DFT results

Li5CSe2 (space group C2/m) by DFT-PBEsol → ρ 2.66 g/cm3